DFT results

| Formula | Space group | Case | Theory | Result |
|---|---|---|---|---|
| 1T-tantalum diselenide | No. 164 | (0001) face, top layer Se, then Ta | r2SCAN+rVV10 | E_cleav 25.5 meV/Å²; average surface stress (f_xx + f_yy)/2 (positive in tension) -0.1 N/m |
| triclinic C₁₀H₁₅CaNO₉P₂ | No. 2 | (0 1 0) face, top layer 2 H (out of 3 H), then O, H, H (out of 3 H), H₂O₂, H, C₂H and C₄HO₄ | r2SCAN+rVV10 | E_cleav 36.6 meV/Å²; E − E_VBM of occupied surface states 0.44 eV; average surface stress (f_xx + f_yy)/2 (positive in tension) 0.0 N/m |
| tetragonal SrIrSi | No. 129 | (0 0 1) face, top layer Sr, then Si | r2SCAN+rVV10 | E_cleav 52.2 meV/Å²; average surface stress (f_xx + f_yy)/2 (positive in tension) 0.2 N/m |
| Ge3As2Se6 | R-3m | (0001) surface, ending in Se over As | r2SCAN+rVV10 | E_cleav 20.6 meV/Å²; average surface stress (f_xx + f_yy)/2 (positive in tension) 0.1 N/m |
| trigonal ZrP₂O₆F₂ | No. 164 | (0001) face, top layer F, then P | r2SCAN+rVV10 | E_cleav 18.3 meV/Å²; average surface stress (f_xx + f_yy)/2 (positive in tension) 0.2 N/m |
| CdI2-type MgI2 | P-3m1 | (0001) surface, ending in I over Mg | r2SCAN+rVV10 | E_cleav 12.6 meV/Å²; average surface stress (f_xx + f_yy)/2 (positive in tension) 0.0 N/m |
| trigonal AgScP₂S₆ | No. 163 | (0001) face, top layer 3 S, then P | r2SCAN+rVV10 | E_cleav 17.4 meV/Å²; average surface stress (f_xx + f_yy)/2 (positive in tension) 0.0 N/m |
| GdOBr | P4/nmm | (001) surface, ending in Br over Gd | r2SCAN+rVV10 | E_cleav 20.0 meV/Å²; average surface stress (f_xx + f_yy)/2 (positive in tension) 0.4 N/m |
| Ta2VF12 | P-1 | (001) surface, ending in F over F, F and Ta | r2SCAN+U+rVV10 | E_cleav 18.1 meV/Å²; average surface stress (f_xx + f_yy)/2 (positive in tension) 0.0 N/m |
| β-arsenic tritelluride | No. 166 | (0001) face, top layer Te, then As | r2SCAN+rVV10 | E_cleav 22.9 meV/Å²; average surface stress (f_xx + f_yy)/2 (positive in tension) 0.3 N/m |
| monoclinic PtP₂S₆ | No. 5 | (0 0 1) face, top layer 3 S, then P | r2SCAN+rVV10 | E_cleav 18.5 meV/Å²; average surface stress (f_xx + f_yy)/2 (positive in tension) 0.0 N/m |
| rhombohedral hafnium disulphide | No. 166 | (0001) face, top layer S, then Hf, S and S | r2SCAN+rVV10 | E_cleav 19.4 meV/Å²; average surface stress (f_xx + f_yy)/2 (positive in tension) -0.1 N/m |
| monoclinic chromyl fluoride | No. 14 | (1 0 0) face, top layer O, then O and Cr | r2SCAN+rVV10 | E_cleav 17.6 meV/Å²; average surface stress (f_xx + f_yy)/2 (positive in tension) 0.1 N/m |
| monoclinic vanadium(V) oxyfluoride | No. 14 | (1 0 0) face, top layer F, then O | r2SCAN+rVV10 | E_cleav 16.1 meV/Å²; average surface stress (f_xx + f_yy)/2 (positive in tension) 0.1 N/m |
| monoclinic BaBi₂O₄ | No. 12 | (1 0 0) face, top layer Bi, then O | r2SCAN+rVV10 | E_cleav 23.0 meV/Å²; average surface stress (f_xx + f_yy)/2 (positive in tension) 0.1 N/m |
| PtSnS4 | P2/m | (001) surface, ending in S over S and PtSn | r2SCAN+rVV10 | E_cleav 20.8 meV/Å²; average surface stress (f_xx + f_yy)/2 (positive in tension) 0.2 N/m |
| monoclinic germanium phosphide | - | (2 0 1̄) face, top layer P, then 2 P | r2SCAN+rVV10 | E_cleav 20.5 meV/Å²; average surface stress (f_xx + f_yy)/2 (positive in tension) 0.4 N/m |
| GeSiTe3 | P-31m | (0001) surface, ending in 3 Te over Si | r2SCAN+rVV10 | E_cleav 21.5 meV/Å²; average surface stress (f_xx + f_yy)/2 (positive in tension) 0.1 N/m |
| monoclinic Nb₇Se₁₂ | No. 12 | (0 0 1) face, top layer 3 Se, then 3 Nb, 3 Se and Nb | r2SCAN+rVV10 | E_cleav 26.5 meV/Å²; average surface stress (f_xx + f_yy)/2 (positive in tension) -0.1 N/m |
| orthorhombic SrMgN | No. 63 | (0 1 0) face, top layer Sr, then N | r2SCAN+rVV10 | E_cleav 52.3 meV/Å²; average surface stress (f_xx + f_yy)/2 (positive in tension) 0.0 N/m |
| monoclinic SrSe₂F₁₀ | No. 15 | (1 0 0) face, top layer F, then F and Se | r2SCAN+rVV10 | E_cleav 22.8 meV/Å²; average surface stress (f_xx + f_yy)/2 (positive in tension) 0.0 N/m |
| MnAsS4 | C2/m | (100) surface, ending in 2 S over MnAs | r2SCAN+rVV10 | E_cleav 20.4 meV/Å²; average surface stress (f_xx + f_yy)/2 (positive in tension) 0.1 N/m |
| monoclinic C₄H₄CdN₄O₆ | No. 14 | (1 0 0) face, top layer half a plane of O, then N, O, O, O, H, H, half a plane of O and H | r2SCAN+rVV10 | E_cleav 24.2 meV/Å²; E − E_VBM of occupied surface states 0.44 eV; average surface stress (f_xx + f_yy)/2 (positive in tension) 0.0 N/m |
| Sn3Se4 | R-3m | (0001) surface, ending in Se over Sn | r2SCAN+rVV10 | E_cleav 20.6 meV/Å²; average surface stress (f_xx + f_yy)/2 (positive in tension) 0.3 N/m |